Formula & Symmetry & measured & Method & Result \\
\hline
hexagonal Zn3Dy3Si2Ge & P-62m, #189 & - & MACE-MPA-0 (machine-learned potential) & Hill-averaged shear modulus G_H 38.92 GPa; aggregate Young's modulus Y (VRH) 99.96 GPa; C11 110.2 GPa; C12 56.34 GPa; C13 56.31 GPa; C33 140.7 GPa \\
monoclinic CuAuK2Se2 & C2/m, #12 & - & DFT-PBEsol & Hill-averaged shear modulus G_H 6.45 GPa; aggregate Young's modulus Y (VRH) 17.32 GPa; Poisson's ratio (Hill) 0.343; isotropic aggregate V_P 2.441 km/s; transverse wave speed c_T in a polycrystalline solid 1.194 km/s \\
Ru4SiGe & Pmc21 & - & MACE-MPA-0 (machine-learned potential) & Hill-averaged shear modulus G_H 98.90 GPa; aggregate Young's modulus Y (VRH) 266.8 GPa; Poisson's ratio (Hill) 0.349; isotropic aggregate V_P 6.438 km/s; transverse wave speed c_T in a polycrystalline solid 3.104 km/s; θ_D from the mean sound velocity 435.0 K \\
trigonal Zn2Hg4S3Te3 & P3m1, #156 & - & DFT-PBEsol & Hill-averaged shear modulus G_H 17.05 GPa; aggregate Young's modulus Y (VRH) 46.14 GPa; C11 79.55 GPa; C12 38.71 GPa; C13 35.67 GPa; C33 91.69 GPa \\
orthorhombic MnRbFrF5 & Pmmm, #47 & - & DFT-r2SCAN & Hill-averaged shear modulus G_H 12.92 GPa; aggregate Young's modulus Y (VRH) 32.89 GPa; maximum atom-resolved spin moment 3.411 μ_B; Poisson's ratio (Hill) 0.272; isotropic aggregate V_P 3.003 km/s; transverse wave speed c_T in a polycrystalline solid 1.680 km/s \\
tetragonal SnHfSi2O8 & I-4m2, #119 & - & SevenNet-l3i5+D3(BJ) (machine-learned potential) & Hill-averaged shear modulus G_H 94.65 GPa; aggregate Young's modulus Y (VRH) 247.2 GPa; C11 395.4 GPa; C12 65.42 GPa; C13 143.8 GPa; C33 426.9 GPa \\
Er2Pt2In & P4/mbm & - & SevenNet-0 (machine-learned potential) & Hill-averaged shear modulus G_H 27.00 GPa; aggregate Young's modulus Y (VRH) 74.43 GPa; C11 133.4 GPa; C12 91.81 GPa; C13 88.27 GPa; C33 117.9 GPa \\
orthorhombic FeLaO3 & Imma, #74 & FeLaO3 (Pnma): Young's modulus 213 GPa (ceramic), ordered moment 4.6 μB (for Fe) & DFT-PBEsol & Hill-averaged shear modulus G_H 64.09 GPa; aggregate Young's modulus Y (VRH) 171.1 GPa; maximum atom-resolved spin moment 3.599 μ_B; Poisson's ratio (Hill) 0.335; isotropic aggregate V_P 6.152 km/s \\